## YZrCo$_{2}$ (110) surface (P4/mmm, #123), 4.5 Å film
HSE06 results
calculated band gap: 0.00 eV

## Al$_{3}$B$_{2}$As$_{5}$ (I$\bar{4}$m2, #119)
TASK results
calculated band gap: 1.24 eV

## Rh$_{2}$Pt$_{4}$In$_{3}$Sn$_{5}$ (Pm, #6)
r2SCAN results
calculated band gap: 0.00 eV

## CuInS2 (R3m), (11-20) surface, 9.7 Å film
HSE06 results
calculated band gap: 0.98 eV
experiment: bulk CuInS2 (chalcopyrite, I-42d): band gap 1.5 eV (298 K)